First-principles data

* (100)-oriented Ca2CdAsSb surface (Cmc21), 8.8 Å film: WC ionization potential 3.43 eV
* Sc6Sb2As3Te (C2/m), neutral Te-on-As antisite (site 1 of 2), 36-atom cell, from the pure elements: r2SCAN formation energy 0.73 eV
* LaRuPdSi2 (I-4m2), Ba substituting for La, 1 in 9: r2SCAN+rVV10+SOC electronic density of states near the Fermi level (within about 0.4 eV) 0.515 states/eV per atom
* Ni2SnSb (Pbcm): LDA (remark: doubtful: it includes the strain energy of another functional's geometry) E_f -0.34 eV atom⁻¹
* LiNbWO6 (P-421m), (100) surface, 9.4 Å film: r2SCAN+rVV10 E_vac − E_CBM 4.65 eV
* LiNbFeSn (F-43m), neutral Sn antisite on the Fe site (SnFe), 32-atom cell: PBEsol+DMFT largest persistent d-electron local moment in the paramagnet 0.311 μB, max. instantaneous d moment 1.806 μB
* ZrCuSiP (P4/nmm), Co-for-Cu substitution (CoCu), 1 in 8: r2SCAN (remark: doubtful) ΔE_sub -0.02 eV
* CsAgSiAs2 (C2/m), neutral As vacancy, 30-atom cell, from the pure elements: PBEsol formation energy 1.79 eV
* CoAl3 (P-1), neutral Co-on-Al antisite (site 1 of 7), 32-atom cell, Co-rich: PBEsol formation energy 0.58 eV
* Hf5NbPd4Al6 (Amm2): HSE06 electronic density of states near the Fermi level (within about 0.4 eV) 0.419 states/eV per atom
* ScCuIn (P-62m): PBEsol V/N 18.0 A^3/atom
* sodium tetrabromogallate (Pnma), Te-for-Br substitution (TeBr) (site 1 of 3), 1 in 16: PBEsol+D3 computed largest spacing between adjacent energy levels near the Fermi level 1.903 eV, computed E_LUMO − E_HOMO 0.176 eV
* Sb4SiS8 (F-43m): PBEsol+D3 V/N 24.4 A^3/atom
* rhombohedral barium titanium oxide, Sr-for-Ti substitution (SrTi), 1 in 7: HSE06 computed largest spacing between adjacent energy levels near the Fermi level 3.765 eV, computed E_LUMO − E_HOMO 0.000 eV, total spin moment per cell 2 μB, largest single-site spin moment (m_max) 0.192 μB [experiment: BaTiO3 (P4mm): band gap 3.3 eV (n-type)]
* ZnNi2Se4 (I41/amd): r2SCAN+SOC electronic density of states near the Fermi level (within about 0.4 eV) 0.623 states/eV per atom
* Sc8SiAs3Te4 (R-3m), neutral Si antisite on the Te site (SiTe) (site 2 of 2), 32-atom cell: PBEsol electronic density of states near the Fermi level (within about 0.4 eV) 0.329 states/eV per atom